Computed values

| Crystal | Symmetry | Case | experiment | Theory | Remark | Result |
|---|---|---|---|---|---|---|
| I-42d MgGeP2(101) on I-42d CuAlSe2(101), fit 2 | - | - | - | r2SCAN+rVV10 with dielectric-dependent hybrid r2SCAN band edges | this method missed its lab check | barrier height for holes going from MgGeP2 to CuAlSe2 -0.13 eV |
| grossite CaAl4O7(11-1) covered by hexagonal Mg(0001) | - | - | - | r2SCAN+rVV10 | - | interfacial dipole shift -0.07 eV |
| antiferrodistortive SrTiO3 | - | substitutional Ni on the Ti site | - | r2SCAN with HSE06 band edges | further charges may be stable; By its imaginary polar vibration the perfect crystal would distort at 0 K, and these numbers are for the undistorted form | classical barrier for nonradiative electron capture in the 0 charge state 0.21 eV |
| monoclinic BiMnO3 | No. 15 | - | BiMnO3 (monoclinic perovskite, C2): ordered moment 3.2 μB (for Mn, 20 K, neutron powder diffraction) | HSEsol | - | m_spin(Mn) 3.31 Bohr magnetons |
| Cs8Au3Br4 | No. 12 | - | - | HSE | - | calculated lowest direct bandgap 0.53 eV |
| La2RuOsP2O2 | No. 115 | - | - | r²SCAN | - | electric field gradient Vzz at Os 22.6 ×10²¹ V/m²; EFG asymmetry parameter η at the Os site 0.00; modulus of the osmium nuclear quadrupole coupling e²Qq/h 469 MHz; max. NQR freq. (Os) 234 MHz |
| junction between In0.125Al0.6875Ga0.1875N and GaN (substrate: ZnO(10−10)) | - | - | - | HSE06 with spin–orbit coupling | the electron barrier from the first layer into the second missed its lab check | calculated energy gap of In0.125Al0.6875Ga0.1875N 3.706 eV |
| Y2CoPt | No. 26 | - | - | r²SCAN | - | EFG asymmetry parameter η at the Co site 0.03; electric field gradient Vzz at Pt 21.9 ×10²¹ V/m²; EFG asymmetry parameter η at the Pt site 0.54 |
| UCu2Si2 | No. 139 | - | - | r²SCAN | - | silicon 3p occupation number per atom 3.0; centre of gravity of the occupied Si 3p states with respect to the Fermi energy -3.64 eV |
| V2(SO4)3 | No. 15 | at 300 K | - | r2SCAN+U | - | Γ_4ph as a percentage of Γ_total for heat-carrying phonons 17; coherence contribution to lattice thermal conductivity in percent 23 |
| Ba2GeO4 | P21/c | Fe on Ge's site | - | r2SCAN with HSE06 band edges | further charges may be stable | ε(+1/+2) − Ev 1.35 eV |
| CrPd8Pt2 | No. 12 | - | - | r2SCAN with spin–orbit coupling | - | magnetic anisotropy constant K 0.11 MJ/m³; magnetocrystalline anisotropy energy 0.11 meV per magnetic atom |
| GaN/In0.125Al0.125Ga0.75N on GaN(0001) | - | - | - | HSE06 with spin–orbit coupling | this method failed a lab check: barrier for holes | barrier height for holes going from GaN to In0.125Al0.125Ga0.75N -0.023 eV |
| CuScOSe | No. 129 | electrons | - | HSE06 with spin–orbit coupling | - | thermopower S with 1e+18 carriers/cm³ at 900 K -789 μV K⁻¹; thermopower S with 1e+19 carriers/cm³ at 900 K -591 μV K⁻¹; thermopower S with 1e+20 carriers/cm³ at 900 K -393 μV K⁻¹; thermopower S with 1e+21 carriers/cm³ at 900 K -198 μV K⁻¹ |
| PdPt2Cu2 | No. 65 | - | - | r²SCAN | - | electric field gradient Vzz at Pd 0.76 ×10²¹ V/m²; electric field gradient Vzz at Pt 4.50 ×10²¹ V/m²; EFG asymmetry parameter η at the Pt site 0.13 |
| SbAsTeSe2 | No. 160 | - | - | r2SCAN with spin–orbit coupling | The undoped crystal's own electrons and holes change the coefficient by 10 μV/K or more up to 10¹⁹ per cm³ at 600 K and up to 10²⁰ at 900 K, and the second set's often at heavier doping and lower temperature too. Those values hang on the gap, and on giving electrons and holes the same relaxation time. r2SCAN usually makes a gap too narrow. HSE06 gives these bands a gap of 0.32 eV | thermoelectric power of the undoped crystal at 600 K -15 μV K⁻¹; thermoelectric power of the undoped crystal at 900 K -7 μV K⁻¹ |